Computed values

compound; symmetry; functional; result
Mg-Ir-Sn compound MgIrSn; No. 129; r2SCAN; "electrons per atom (filled shells, Ir 5d) 8.3; band centre from the Fermi level (filled shells, Ir 5d) -3.00 eV; electrons per atom (filled shells, Sn 5s) 1.6; band centre from the Fermi level (filled shells, Sn 5s) -7.82 eV; electrons per atom (filled shells, Sn 5p) 3.2; band centre from the Fermi level (filled shells, Sn 5p) -3.42 eV"
Hg3PuO2F6; No. 65; r2SCAN+rVV10; "electrons per atom (filled shells, O 2p) 5.1; band centre from the valence band top (filled shells, O 2p) -2.69 eV; electrons per atom (filled shells, F 2p) 5.5; band centre from the valence band top (filled shells, F 2p) -3.80 eV"
CaGa3Ge; Cm; r2SCAN; "plasma frequency 4.65 eV; rms Fermi velocity 8.85 ×10⁵ m/s; resistivity times mean free path 21.5 ×10⁻¹⁶ Ω m²; lowest plasma frequency 3.05 eV; highest plasma frequency 6.55 eV; resistivity times mean free path along best axis 11.9 ×10⁻¹⁶ Ω m²"
Ni2SnSb; P-6m2; r2SCAN; resistivity times mean free path along worst axis 15.9 ×10⁻¹⁶ Ω m²